Simulation summary

r²SCAN predicts that Ti2GeH (I4/mcm) has an electrons per atom (filled shells, Ti 3d) of 3.0, a band centre from the Fermi level (filled shells, Ti 3d) of -1.86 eV, an electrons per atom (filled shells, Ge 4s) of 1.3, a band centre from the Fermi level (filled shells, Ge 4s) of -9.45 eV, an electrons per atom (filled shells, Ge 4p) of 3.1 and a band centre from the Fermi level (filled shells, Ge 4p) of -3.53 eV. r²SCAN+rVV10 shifted to the HSE06 gap gives Ruddlesden–Popper Cs3Cd2Cl7 a refractive index at 589 nm (across c) of 1.76 and a refractive index at 589 nm (along c) of 1.77. r²SCAN+rVV10 gives Y8CN3 (R-3m) a bulk modulus of 78 GPa. r²SCAN predicts that Sc4CoGa (C2/c) (remark: elastically unstable) has a density of 4.15 g/cm³. r²SCAN predicts that Mo5Mn5Si6 (Amm2) has a plasma frequency of 1.88 eV, a rms Fermi velocity of 1.84 ×10⁵ m/s, a resistivity times mean free path of 28.1 ×10⁻¹⁶ Ω m², a lowest plasma frequency of 1.75 eV, a highest plasma frequency of 2.10 eV and a resistivity times mean free path along best axis of 22.7 ×10⁻¹⁶ Ω m². r²SCAN gives LaPd5Ga7 (Imm2) an absorption of a small sphere in water (400 to 700 nm) of 18 μm²/μm³ and an absorption of a small sphere in water (700 to 1350 nm) of 4.5 μm²/μm³. r²SCAN gives V6RuIr5 (Cmmm) a magnetic moment of 0.00 μB/atom. HSE gives Tl6SeI4 (P4/mnc) a calculated band gap of 1.91 eV. When Tl6SeI4 (P4/mnc) is measured, the band gap is 1.86 eV. r²SCAN+rVV10 predicts that Rb3NpSn2Te6 (C2/m) has a sizes of spin moments (with spin-orbit coupling, Np) of 3.13 μB. r²SCAN+U predicts that MnPd3O6 (Cmmm) has a gap slope with pressure of -4.4 meV/GPa, a calculated gap slope with log volume of 0.86 eV, a calculated least direct gap slope with log volume of 0.75 eV, a log moment slope with log volume of 0.14 and a hydrostatic bulk modulus of 197 GPa. r²SCAN gives TiTaCr4 (F-43m) a nearest neighbours (Cr–Cr) of 2.42 Å, a nearest neighbours (Ta–Cr) of 2.84 Å and a nearest neighbours (Ti–Cr) of 2.84 Å. r²SCAN+rVV10 predicts that CaLa2N (R-3m) has a formation energy of -0.76 eV/atom. r²SCAN predicts that Pt3CuZn4 (I4/mmm) has a states at the Fermi level of 0.23 per eV per atom. r²SCAN+rVV10 gives CsNd2Ag3Te5 (Cmcm) a mean Bader basin volume (Cs) of 36.9 Å³, a mean Bader basin volume (Ag) of 23.2 Å³, a mean Bader basin volume (Nd) of 21.0 Å³ and a mean Bader basin volume (Te) of 40.4 Å³. r²SCAN gives Ti2Ni9Al (P4/mmm) a site moments (Ti) of -0.04 μB. r²SCAN predicts that Na6ZnSn2 (C2/m) has an elastic constant (C46) of -4.4 GPa. r²SCAN gives Pr2Pd2Pb (P4/mbm) a plasma frequency of 3.76 eV, a rms Fermi velocity of 5.02 ×10⁵ m/s, a resistivity times mean free path of 18.8 ×10⁻¹⁶ Ω m², a lowest plasma frequency of 3.27 eV, a highest plasma frequency of 4.57 eV and a resistivity times mean free path along best axis of 15.2 ×10⁻¹⁶ Ω m². r²SCAN predicts that CoIr3 (P4/mmm) has a log moment slope with log volume of 1.37 and a hydrostatic bulk modulus of 318 GPa. r²SCAN gives TaCuZn (I4mm) a states at Fermi level with spin-orbit coupling of 0.46 per eV per atom and a cohesive energy with spin-orbit coupling of 4.32 eV/atom. r²SCAN predicts that Ti8In (I4/mmm) has a formation energy of -0.05 eV/atom. r²SCAN gives Ra2Am(BO3)2 (C2/m) a sizes of spin moments (with spin-orbit coupling, Am) of 5.97 μB and a net spin moment (with spin-orbit coupling) of 6.84 μB per formula unit. r²SCAN gives NbCoSn (F-43m) an electrons per atom (filled shells, Nb 4d) of 4.3, a band centre from the valence band top (filled shells, Nb 4d) of -1.82 eV, an electrons per atom (filled shells, Co 3d) of 7.9, a band centre from the valence band top (filled shells, Co 3d) of -1.38 eV, an electrons per atom (filled shells, Sn 5s) of 1.3 and a band centre from the valence band top (filled shells, Sn 5s) of -7.67 eV. r²SCAN gives Hf3Fe4Ge4 (Immm) a nearest neighbours (Fe–Ge) of 2.40 Å and a nearest neighbours (Hf–Ge) of 2.80 Å. r²SCAN gives LaMoBO6 (P21) a bulk over shear modulus of 2.70, a longitudinal sound speed of 5.54 km/s, a transverse sound speed of 2.76 km/s, a mean sound speed of 3.09 km/s, a Debye temperature of 393 K and a minimum lattice thermal conductivity of 1.1 W/(m K). r²SCAN+rVV10 gives BaSrAsCl (R3m) an electron mass (in the ab plane) of 0.48 m_e and an electron mass (along c) of 0.45 m_e. r²SCAN predicts that Rh2Cm5O12 (C2/m) has a sizes of spin moments (with spin-orbit coupling, Rh) of 0.46 μB, a sizes of spin moments (with spin-orbit coupling, Cm) of 6.10 μB and a net spin moment (with spin-orbit coupling) of 31.18 μB per formula unit. r²SCAN shifted to the HSE06 gap gives Cu2MnSiS4 (Pmn21) a refractive index at long wavelengths of 2.47, an electronic permittivity of 6.11, a refractive index at 589 nm of 2.61, a birefringence at long wavelengths of 0.066, a birefringence at 589 nm of 0.085 and a Abbe number of 13. r²SCAN gives Ba2AgZnSn2 (P-6m2) a field gradient Vzz (Ba) of -3.09 ×10²¹ V/m², a field gradient's asymmetry (Ba) of 0.00, a quadrupole coupling size (Ba) of 17.6 MHz, a highest NQR line (Ba) of 8.81 MHz, a field gradient Vzz (Ag) of 10.9 ×10²¹ V/m² and a field gradient's asymmetry (Ag) of 0.00. r²SCAN+rVV10 gives MgTe (P63/m) an electron mass (in the ab plane) of 0.31 m_e and an electron mass (along c) of 0.23 m_e. r²SCAN+rVV10 gives KIn2AcBr6 (R3) a field gradient Vzz (K) of 1.35 ×10²¹ V/m², a field gradient's asymmetry (K) of 0.00, a quadrupole coupling size (K) of 1.97 MHz, a highest NQR line (K) of 0.985 MHz, a field gradient Vzz (Ac) of 8.77 ×10²¹ V/m² and a field gradient's asymmetry (Ac) of 0.00. r²SCAN predicts that KHg6 (Pnma) has a mean Bader charge (K) of 0.81 e and a mean Bader charge (Hg) of -0.13 e. r²SCAN gives Hf6FeRu5 (Immm) a states at Fermi level with spin-orbit coupling of 0.21 per eV per atom and a cohesive energy with spin-orbit coupling of 6.68 eV/atom.